DFT results

## CsTlZn2P2 [P-3m1]
PET-OMat-S (machine-learned potential) results
arithmetic mean of the Voigt and Reuss shear moduli: 18.80 GPa
aggregate Young's modulus Y (VRH): 48.17 GPa
elastic constant C11: 90.34 GPa
elastic constant C12: 32.58 GPa
elastic constant C13: 14.94 GPa
elastic constant C33: 47.73 GPa